Computed values

r2SCAN meta-GGA gives NaLiReCl6 (P-31c, #163) a theoretical band gap of 1.9 eV.